First-principles data

- Y3Mg2RhIr2In in Amm2: r2SCAN elastic tensor component C44 31.2 GPa, elastic tensor component C55 45.9 GPa, elastic tensor component C66 50.6 GPa
- Ti₄PS₅ in No. 12: r2SCAN elastic tensor component C44 57.4 GPa, elastic tensor component C55 41.1 GPa, elastic tensor component C66 54.6 GPa, elastic tensor component C15 0.5 GPa, elastic tensor component C25 -10.5 GPa, elastic tensor component C35 -11.4 GPa
- Sr₂CuInO₃S in No. 129: r2SCAN elastic tensor component C11 146 GPa, elastic tensor component C12 99.5 GPa, elastic tensor component C13 60.5 GPa, elastic tensor component C33 122 GPa, elastic tensor component C44 44.4 GPa, elastic tensor component C66 49.9 GPa
- Pr(SO₄)Cl in No. 14: r2SCAN elastic tensor component C44 30.6 GPa, elastic tensor component C55 28.5 GPa, elastic tensor component C66 34.1 GPa, elastic tensor component C15 5.3 GPa, elastic tensor component C25 9.1 GPa, elastic tensor component C35 3.7 GPa
- CuTi₃S₆ in No. 148: r2SCAN elastic tensor component C11 167 GPa, elastic tensor component C12 40.1 GPa, elastic tensor component C13 30.9 GPa, elastic tensor component C33 105 GPa, elastic tensor component C44 23.7 GPa, elastic tensor component C14 -0.3 GPa
- Sr₃CoRuO₆ in No. 15: r2SCAN+U elastic tensor component C44 53.1 GPa, elastic tensor component C55 73.0 GPa, elastic tensor component C66 62.1 GPa, elastic tensor component C15 18.6 GPa, elastic tensor component C25 -11.3 GPa, elastic tensor component C35 -5.3 GPa
- PdAuTeO₆ in No. 15: r2SCAN elastic tensor component C44 32.3 GPa, elastic tensor component C55 32.9 GPa, elastic tensor component C66 65.0 GPa, elastic tensor component C15 17.0 GPa, elastic tensor component C25 2.3 GPa, elastic tensor component C35 15.2 GPa
- LaMnF5 in C2/c: r2SCAN+U elastic tensor component C46 -9.2 GPa
- Zn2InGa in Cmcm: r2SCAN (remark: elastically unstable) elastic tensor component C11 97.1 GPa, elastic tensor component C12 39.1 GPa, elastic tensor component C13 41.3 GPa, elastic tensor component C22 84.9 GPa, elastic tensor component C23 55.7 GPa, elastic tensor component C33 89.3 GPa
- C₁₂H₁₂N₁₀NiO₄S₂ in No. 2: r2SCAN+rVV10 elastic tensor component C44 12.1 GPa, elastic tensor component C55 8.5 GPa, elastic tensor component C66 9.7 GPa, elastic tensor component C14 5.7 GPa, elastic tensor component C15 -0.7 GPa, elastic tensor component C16 1.5 GPa
- Pd₈Ge₂Se in No. 12: r2SCAN elastic tensor component C46 8.6 GPa
- Na2MnGeO4 in Pc: r2SCAN+U elastic tensor component C11 98.8 GPa, elastic tensor component C12 46.1 GPa, elastic tensor component C13 58.9 GPa, elastic tensor component C22 109 GPa, elastic tensor component C23 70.3 GPa, elastic tensor component C33 108 GPa
- YSbAs₂ in No. 6: r2SCAN+rVV10 elastic tensor component C11 117 GPa, elastic tensor component C12 54.4 GPa, elastic tensor component C13 10.8 GPa, elastic tensor component C22 135 GPa, elastic tensor component C23 14.1 GPa, elastic tensor component C33 142 GPa
- LaZrTa3O11 in C2: r2SCAN elastic tensor component C44 83.1 GPa, elastic tensor component C55 83.6 GPa, elastic tensor component C66 49.1 GPa, elastic tensor component C15 -1.4 GPa, elastic tensor component C25 1.5 GPa, elastic tensor component C35 0.0 GPa
- SrCoC in No. 14: r2SCAN elastic tensor component C11 97.4 GPa, elastic tensor component C12 50.8 GPa, elastic tensor component C13 69.1 GPa, elastic tensor component C22 162 GPa, elastic tensor component C23 98.6 GPa, elastic tensor component C33 190 GPa
- Sr₄SnRuO₈ in No. 123: r2SCAN elastic tensor component C11 256 GPa, elastic tensor component C12 49.2 GPa, elastic tensor component C13 86.3 GPa, elastic tensor component C33 248 GPa, elastic tensor component C44 65.1 GPa, elastic tensor component C66 58.5 GPa
- monoclinic Sc₂O₃: r2SCAN elastic tensor component C46 14.4 GPa
- Sc₃IrIn₃Si₂ in No. 189: r2SCAN elastic tensor component C11 179 GPa, elastic tensor component C12 65.9 GPa, elastic tensor component C13 69.0 GPa, elastic tensor component C33 169 GPa, elastic tensor component C44 73.8 GPa
- LuWO₄Cl in No. 2: r2SCAN elastic tensor component C44 32.8 GPa, elastic tensor component C55 23.6 GPa, elastic tensor component C66 44.4 GPa, elastic tensor component C14 -4.3 GPa, elastic tensor component C15 -6.7 GPa, elastic tensor component C16 16.6 GPa
- Y₈As₃PTe₄ in No. 166: r2SCAN+rVV10 elastic tensor component C11 138 GPa, elastic tensor component C12 36.8 GPa, elastic tensor component C13 52.3 GPa, elastic tensor component C33 121 GPa, elastic tensor component C44 63.0 GPa, elastic tensor component C14 -22.0 GPa
- YBO₃ in No. 63: r2SCAN elastic tensor component C11 281 GPa, elastic tensor component C12 84.9 GPa, elastic tensor component C13 130 GPa, elastic tensor component C22 287 GPa, elastic tensor component C23 129 GPa, elastic tensor component C33 344 GPa
- ScV6Ge6 in P6/mmm: r2SCAN elastic tensor component C11 302 GPa, elastic tensor component C12 84.9 GPa, elastic tensor component C13 82.8 GPa, elastic tensor component C33 285 GPa, elastic tensor component C44 108 GPa
- C₆H₁₈FeHgN₄Sb₂Se₅ in No. 2: r2SCAN+rVV10 elastic tensor component C24 -2.9 GPa, elastic tensor component C25 -1.2 GPa, elastic tensor component C26 -4.7 GPa, elastic tensor component C34 1.5 GPa, elastic tensor component C35 1.6 GPa, elastic tensor component C36 2.9 GPa
- Zr5CoSb3 in P63/mcm: r2SCAN elastic tensor component C11 227 GPa, elastic tensor component C12 83.5 GPa, elastic tensor component C13 59.9 GPa, elastic tensor component C33 242 GPa, elastic tensor component C44 62.8 GPa
- Ba₄Zn₃Al in No. 25: r2SCAN elastic tensor component C11 56.4 GPa, elastic tensor component C12 7.8 GPa, elastic tensor component C13 10.5 GPa, elastic tensor component C22 42.6 GPa, elastic tensor component C23 18.7 GPa, elastic tensor component C33 37.4 GPa
- C₃H₉AsN₆O₄ in No. 2: r2SCAN+rVV10 elastic tensor component C11 32.2 GPa, elastic tensor component C12 21.3 GPa, elastic tensor component C13 19.9 GPa, elastic tensor component C22 47.5 GPa, elastic tensor component C23 24.0 GPa, elastic tensor component C33 44.9 GPa
- Sc₃CoZn in No. 69: r2SCAN elastic tensor component C11 169 GPa, elastic tensor component C12 38.2 GPa, elastic tensor component C13 39.3 GPa, elastic tensor component C22 114 GPa, elastic tensor component C23 55.0 GPa, elastic tensor component C33 135 GPa
- CaTi(PO₄)₂ in No. 12: r2SCAN elastic tensor component C46 -16.7 GPa
- La₃Fe₂O₁₀ in No. 12: r2SCAN+U elastic tensor component C44 44.1 GPa, elastic tensor component C55 79.4 GPa, elastic tensor component C66 50.1 GPa, elastic tensor component C15 -12.3 GPa, elastic tensor component C25 -2.1 GPa, elastic tensor component C35 20.2 GPa
- Ti₃Nb₂Mo₃ in No. 71: r2SCAN elastic tensor component C11 255 GPa, elastic tensor component C12 123 GPa, elastic tensor component C13 128 GPa, elastic tensor component C22 227 GPa, elastic tensor component C23 131 GPa, elastic tensor component C33 257 GPa
- Nb₃WCr₈ in No. 156: r2SCAN elastic tensor component C11 287 GPa, elastic tensor component C12 155 GPa, elastic tensor component C13 149 GPa, elastic tensor component C33 332 GPa, elastic tensor component C44 63.2 GPa, elastic tensor component C14 0.0 GPa
- CaPt₂In₇ in No. 139: r2SCAN elastic tensor component C11 127 GPa, elastic tensor component C12 37.9 GPa, elastic tensor component C13 51.9 GPa, elastic tensor component C33 112 GPa, elastic tensor component C44 31.0 GPa, elastic tensor component C66 31.3 GPa